r²SCAN+rVV10 run on bare W(110), Mo(C6H6)2 adsorbed on a full inhibitor layer of acetylacetone (enol) (bound by Hacac → C5H7O2* + ½ H2; 2.7 per nm²), 1.48 nm² cell finished: shortest distance from the molecule's C to an inhibitor's H = 2.58 Å, height of the precursor's Mo above the undisturbed layer's top heavy atom = 3.4 Å, net Bader charge of the adsorbed molecule = 0.13 e
r²SCAN+rVV10 run on a-Al2O3 (7.2 OH/nm²), Mo(CO)6 adsorbed on a full inhibitor layer of butanoic acid (bound by nPrCOOH + OH* → C4H7O2* + H2O; 4.5 per nm²), 1.11 nm² periodic slab model (remark: one patch of a glass that a learned potential made; the slab has a lower form) finished: shortest distance from the molecule's C to an inhibitor's H = 2.66 Å, height of the precursor's Mo above the undisturbed layer's top heavy atom = 1.9 Å, net Bader charge of the adsorbed molecule = -0.02 e
r²SCAN+rVV10 run on bare Ru(0001), (cyclopentadienyl)tris(dimethylamido)hafnium adsorbed on a full inhibitor layer of acetic acid (bound by AcOH → C2H3O2* + ½ H2; 7.6 per nm²), less one molecule per cell,, 1.57 nm² cell finished: shortest distance from the molecule's C to an inhibitor's H = 2.70 Å, height of the precursor's Hf above the undisturbed layer's top heavy atom = 3.9 Å, net Bader charge of the adsorbed molecule = 0.01 e
r²SCAN+rVV10 run on a-SiO2 (4.1 OH/nm²), (benzene)(1,3-cyclohexadiene)ruthenium adsorbed on a full inhibitor layer of (dimethylamino)trimethylsilane (bound by SiMe3(NMe2) + H* → SiC3H9* + C2H7N; 2.8 per nm²), less one molecule per cell,, 1.45 nm² periodic slab model (remark: one patch of a glass that a learned potential made; the slab has a lower form) finished: shortest distance from the molecule's C to an inhibitor's H = 2.61 Å, height of the precursor's Ru above the undisturbed layer's top heavy atom = 0.7 Å, net Bader charge of the adsorbed molecule = 0.01 e